At the r²SCAN+rVV10 level, one Li atom on free-standing monolayer 1H-WSe2 with two neighbouring empty Se columns (where it lands) shows a Bader charge of Li of 0.90 e, a Hirshfeld moment of Li of 0.00 μB, a net spin moment of 1 μB, a shortest Li-Se distance of 2.51 Å and a shortest Li-W distance of 2.86 Å. According to transition-state theory on RPBE//r²SCAN+rVV10, the etch step (*N)2(*NH)Si(OH) + HCOOH(g) → (*N)(*NH)Si(OCHO)(OH) + *NH (HCOOH breaking the Si-N back bond (to *N)) on (0001) surface of β-Si3N4 terminated by NH2 (6.0 nm⁻²) and NH (6.0 nm⁻²) (1.50 nm² cell) (remark: r2SCAN+rVV10 missed its lab check on barriers; a higher saddle may lie on the way) has a log10 of the rate of crossing the barrier in s⁻¹ (from the gas at 1 Torr, per free site, 25 °C) of -33.0, a log10 of the rate of crossing the barrier in s⁻¹ (from the gas at 1 Torr, per free site, 250 °C) of -18.5, a log10 of the rate of crossing the barrier in s⁻¹ (from the gas at 1 Torr, per free site, 600 °C) of -10.6 and a log10 of the rate constant of crossing the barrier in s⁻¹ (from the adsorbed state, 25 °C) of -23.2. At the optB88-vdW//rev-vdW-DF2 level, the reaction Ru(dmbd)(CO)3* → Ru(dmbd)(CO)2* + CO* on Ru(0001) precovered with 3.8 NH per nm² (1.59 nm² cell, dmbd: 2,3-dimethylbutadiene) (remark: the same calculation in rev-vdW-DF2 missed its lab check on clean surfaces' barriers) shows an activation barrier from the adsorbed reactant of 0.24 eV and an energy of the transition state relative to the gas-phase reactant of -2.75 eV. According to DFT (r2SCAN), interstitial O in a stack of amorphous Al2O3 between W(110) electrodes with 6.2 more O per nm² (3.3 Å inside the electrode from interface 1, 8.8×10¹³ per cm²) (remark: one site in one model) has a length of the O atom's shortest bond, to W of 1.95 Å and a Bader charge of the O atom of -1.32 e. At the HSE06 on r²SCAN geometries level, a Ga atom (neighbours O at 1.79, 1.81 and 1.82 Å; nearest metal In at 2.85 Å; 1.85 Å from the defect) with the most spin in its sphere at an O vacancy (charge +1; the missing O was bonded to 1 In and 2 Ga; nearest metals Ga at 1.8 Å, In at 2.3 Å, Ga at 3.0 Å, Zn at 3.1 Å and Ga at 3.4 Å) in amorphous 1:1:2 indium-gallium-zinc oxide (remark: not checked against measurements; a learned potential made the glass; it may ionize in a larger cell; this method's Ga and In couplings were 30 to 70% too small in two measured radicals; the isotropic part lacks core polarization; this form is never the stable one in HSE06) shows an isotropic ⁶⁹Ga hyperfine coupling of 1132 MHz, a principal ⁶⁹Ga hyperfine value (smallest in size) of 1081 MHz, a principal ⁶⁹Ga hyperfine value (middle in size) of 1083 MHz and a principal ⁶⁹Ga hyperfine value (largest in size) of 1233 MHz. According to r²SCAN+rVV10, an Cu self-adatom at a close-packed step on Cu(100), Si impurities filling alternate edge positions (remark: the added element's arrangement is assumed) has an energy at the step's foot relative to the terrace of -0.373 eV. According to CCSD(T)//ωB97X-D3(BJ), the gas-phase dissociative electron attachment e⁻ + GeMeCl2 → GeCl2⁻ + CH3 (remark: not checked against measurements) has a thermochemical threshold energy at 0 K of -0.19 eV. At the DFT (PBEsol) level, a random distribution of silicon vacancies in RuSi (ruthenium monosilicide) (Pm-3m, cubic) (6.1 per 100 lattice sites, or 12% of the Si sites) shows a density of 8.67 g/cm³ and a volume change from the perfect crystal with as many sites (uncertain by 0.5 points or more) of -2.7 %. According to r²SCAN+rVV10//rev-vdW-DF2, CH3N(ads) on NiAl(110) with Al/Ni termination (remark: the same calculation in rev-vdW-DF2 missed its lab check) has a formation energy (against CH4(g), NH3(g) and H2(g)) of 0.63 eV. According to PBE0-D3(BJ), the gas-phase reaction AlCl2(OMe) → AlCl(OMe) + Cl (remark: not checked against measurements) has a bond dissociation enthalpy at 298 K of 475.6 kJ/mol and a reaction entropy at 298 K and 1 bar of 135 J/(mol K). According to r²SCAN on r²SCAN+rVV10 geometries, a C atom (bonded to 3 H and Si; one of 3 alike) of intact adsorbed SiMe3Cl on hydroxyl-covered monoclinic ZrO2(-111) with a bridging OH density of 4.5 × 10¹⁴ cm⁻² (coverage 0.75 per nm²) (remark: at best metastable, as a reacted form is lower) has a Bader charge of C (ground state) of -0.76 e, a Bader charge of C (with the core hole, counting its charge) of -1.40 e, an adsorbate's gain of Bader electrons with the core hole (which overstates the charge transfer) of 0.06 and a range of the initial-state C 1s shifts over the like atoms (highest less lowest) of 0.19 eV. According to LAK on r²SCAN geometries, P-substituted SnO2 (P42/mnm, Sn-site dopant fraction x = 6.25%, N_P = 1.7×10²¹ cm⁻³) (periodic array of neutral dopants, at the undoped r2SCAN lattice, no spin-orbit coupling) (remark: the same calculation in HSE06 missed its lab check; the Fermi level is uncertain) has a Fermi level above the valence band edge of 3.256 eV and a rise of the absorption edge of 1.304 eV. At the LAK level, B33 HfPt (Cmcm) (r2SCAN structure, axes a < c < b) (remark: the lattice has imaginary phonons at 295 K in one or more functionals) shows a mean Fermi velocity of 5.72 ×10⁵ m/s. According to scalar-relativistic ωB97M-V, an isolated system of one neutral titanium atom and one neutral copper atom (lowest electronic state found, relative to the separate atoms) (remark: not checked against measurements) has an interaction energy (1.1 Å apart) of 45.19 eV, an interaction energy (1.2 Å apart) of 28.07 eV, an interaction energy (1.3 Å apart) of 17.47 eV, an interaction energy (1.4 Å apart) of 10.94 eV, an interaction energy (1.5 Å apart) of 6.850 eV and an interaction energy (1.6 Å apart) of 4.224 eV. At the DD-PBE0 level, interstitial hydrogen in amorphous In2O3 (remark: a learned potential made the glass; not checked against measurements) shows a standard deviation over sites of the transition level (+1/-1, counting only the hydride at -1) of 0.17 eV. According to hybrid DFT (HSE06), a pair made of silicon at the gallium position and lithium at the zinc position (SiGa–LiZn) in InGaZnO4 (indium gallium zinc oxide) (P2/m, monoclinic) (Ga and Zn ordered in rows, charge +1, spin 1/2, about C1 symmetry, nucleus: O with 1 Ga at 1.92 Å, 1 Li at 2.02 Å and 1 Zn at 2.03 Å, with the most spin) has an isotropic ¹⁷O hyperfine coupling a of -50.8 MHz, an axial ¹⁷O hyperfine coupling b (A∥ = a + 2b) of -128 MHz, a quadrupole coupling eQVzz/h of ¹⁷O of -13.8 MHz, a field-gradient asymmetry η of 0.33, a net spin on the atom (in its Voronoi cell) of 0.850 electrons and a net s spin on the atom (in its PAW sphere) of 0.013 electrons. According to DFT (PBEsol), the band of the antisymmetric C-H stretch of CH3 bonded to N (the highest in wavenumber of 3 such; one mode per cell) at the reacting site after the step O-H* + Mo(NtBu)2(NMe2)2 → O-Mo(NtBu)2(NMe2)* + HNMe2 on hydroxylated α-cristobalite SiO2(101) (single silanols, 4.9 OH/nm²) (1.6 nm² cell) (remark: not checked against measurements; the product may have lower forms; rough, from few k-points) has an infrared intensity (per cell, summed over both in-plane directions) of 4.6 km/mol. At the HSE06 ΔSCF on r²SCAN geometries level, Al on Zr's site next to a vacancy of O in HfZrO4 (Pc) (polar orthorhombic phase, Hf and Zr in alternate (001) planes, charge +1, on the O site with 2 Zr at 2.04 to 2.16 Å and 1 Hf at 2.13 Å, atom: O with 1 Al at 1.90 Å, 1 Zr at 2.10 Å and 1 Hf at 2.19 Å, 1.9 Å from the defect) (remark: such values missed their lab check) shows a core-level O 1s binding-energy shift (relative to the same site in the perfect crystal) of 0.41 eV and a core-level O 1s binding-energy shift (relative to the mean over O's sites in the perfect crystal) of 0.18 eV. According to r²SCAN+rVV10, an Al atom (bonded to 3 I) of gaseous aluminium triiodide (AlI3) (isolated molecule) has a bond length Al-I of 2.45 Å. According to rev-vdW-DF2, Al(N(CH3)2)2Cl* dissociation to Al(N(CH3)2)Cl* + N(CH3)2* on the Al/Ir termination of IrAl(110) (remark: this method missed its lab check) has an activation barrier from the adsorbed reactant of 0.84 eV and an energy of the transition state relative to the gas-phase reactant of -2.14 eV. At the rev-vdW-DF2 level, Ti adatom on free-standing monolayer 2H-WSe2 (remark: such values missed their lab check) shows a transition level above valence band (+2/+1) of -0.33 eV, a transition level below conduction band (+2/+1) of 1.92 eV and a transition level relative to the vacuum level (+2/+1) of -5.64 eV. According to DFT (r2SCAN), an O atom (bonded to 1 Al at 2.14 Å, 2 Ti at 2.19 to 2.42 Å and 2 Hf at 2.20 to 2.32 Å; bonded to the added Al; 1.4 Å outside the electrode's outer plane that the polarization points towards) at Al on Ti's site (in the electrode's outer plane that the polarization points towards) in a stack of TiN(111)–orthorhombic Hf0.5Zr0.5O2–TiN(111) sandwich structure with its oxygen content raised by 5.6 atoms/nm² (remark: one small model of the interface; the oxide has a head-to-head domain wall) has a Bader charge of O (ground state) of -1.50 e. At the r²SCAN on r²SCAN+rVV10 geometries level, a surface N atom (bonded to H and Al, and to Mo of the adsorbate; level with the adsorbate-free surface's top heavy atom) beside the adsorbed product of the step N-H* + MoO2Cl2 → N-MoO2Cl* + HCl on AlN(10-10) with 1 ML of NH2 on Al and 1 ML of H on N (1 ML = one per top-layer atom of that element) (coverage 1.08 per nm²) (remark: the product may have lower forms) shows a Bader charge of N (ground state) of -1.55 e and a Bader charge of N (with the core hole, counting its charge) of -1.35 e. According to DFT (r2SCAN), an O atom (bonded to 2 In and 2 Zn; 3.82 Å from the defect) at an O vacancy holding one H (charge +1; as H on metal; the missing O was bonded to 1 In, 1 Ga and 1 Zn; nearest metals Ga at 1.8 Å, In at 2.0 Å, Zn at 2.8 Å, In at 3.4 Å and Zn at 3.7 Å) in amorphous 5:1:6 indium-gallium-zinc oxide (remark: not checked against measurements; a learned potential made the glass; without the cell's charged background, about 0.2 eV higher per unit of positive charge; with the core hole its sign may differ) has an initial-state O 1s binding-energy shift (relative to its element's mean in the defect-free film) of -0.14 eV and an initial-state O 1s binding-energy shift (relative to the same atom without the defect) of 0.04 eV. At the DFT (r2SCAN) level, a single F atom inserted into amorphous Ti35Al15N50 (mean over cells) (remark: not checked against measurements; the glass itself settled at a saddle, which makes this unsure; a learned potential made the glass) shows a zero-point correction to the activation energy of permeation (from F2 gas) of 0.02 eV. At the ωB97M-V/C-PCM//B3LYP-D4 level, the aqueous cleavage of the Si-N bond of Si(NH2)3-NHSiH3 (a cluster model of silicon nitride) by water (helped by acetic acid) (3 further explicit waters, etchant at 1 mol/L, associative path) (remark: this method missed its lab check; in ωB97M-V/SMD it lies below a neighboring minimum, so is no barrier from that side) shows a Gibbs energy of the second transition state relative to the separated reactants (H transfer, 25 °C) of 6.9 kJ/mol. According to HSE06 on r²SCAN geometries, Fd-3m Si_(1−x)N_x with x = 1.85% (9.2×10²⁰ substitutional N atoms per cm³) (periodic array of neutral dopants, at the undoped r2SCAN lattice, site symmetry 3m, no spin-orbit coupling) (remark: not checked against measurements; another form is close in energy, and other methods may prefer it) has a share of the conduction band edge on N of 2.1 % and a spin splitting of the conduction band edge (minority minus majority) of 0.087 eV. According to DFT (r2SCAN), a pair made of the hydrogen interstitial and aluminum at the silicon position (H_i–Al_Si) in Si2N2O (disilicon dinitride oxide) (Cmc21, orthorhombic) (charge 0) (remark: such values missed their lab check) has an initial-state Si 2p binding-energy shift from the perfect crystal (one atom 2.8 Å from the defect's centre) of -0.19 eV, an initial-state O 1s binding-energy shift from the perfect crystal (one atom 2.8 Å from the defect's centre) of 0.02 eV, an initial-state O 1s binding-energy shift from the perfect crystal (one atom 3.0 Å from the defect's centre) of 0.29 eV, an initial-state Si 2p binding-energy shift from the perfect crystal (one atom 3.0 Å from the defect's centre) of -0.41 eV, an initial-state N 1s binding-energy shift from the perfect crystal (one atom 3.0 Å from the defect's centre) of 0.16 eV and an initial-state N 1s binding-energy shift from the perfect crystal (one atom 3.2 Å from the defect's centre) of 0.01 eV. At the optB86b-vdW on r²SCAN geometries level, an Ag atom occupying a N lattice site in Ti2CN (#141) (atomically ordered alloy) (remark: not checked against measurements) shows a solution energy (against bulk Ag and N2) of 7.75 eV. At the DFT (PBEsol) level, layered hexagonal AlN (layers constrained to be planar) co-doped with 4.17% Ti on the cation sublattice and 4.17% C on the anion sublattice (stress-free, one quasi-random Al46Ti2C2N46 cell) (remark: not checked against measurements) shows an energy relative to the wurtzite phase of 160.7 meV per formula unit. At the LAK on r²SCAN geometries level, an H atom (neighbours Zn at 1.64 Å (which has 3 O), In at 2.02 Å (5 O), In at 2.43 Å (3 O); nearest O at 2.72 and 2.74 Å) at an O vacancy holding one H (charge -1; as H on metal; the missing O was bonded to 3 In and 1 Zn; nearest metals In at 1.9 Å, Zn at 2.3 Å, In at 2.3 Å, In at 2.5 Å and In at 3.7 Å) in amorphous 5:1:3 indium-gallium-zinc oxide (remark: such values missed their lab check, which had only other elements; a learned potential made the glass; it may ionize in a larger cell; metals trap two of the electrons, and in HSE06 such forms are almost never as stable as charge +1) shows a quadrupole coupling C_Q of ²H of 0.042 MHz and a field-gradient asymmetry η of 0.89. At the r²SCAN+rVV10//rev-vdW-DF2 level, the surface reaction PtCl(ads) + H(ads) → Pt(ads) + HCl(ads) on Si-terminated PtSi(011) (b < a < c setting) (remark: this method puts whole depositions too far uphill) shows a reaction energy (each species adsorbed separately) of 1.88 eV.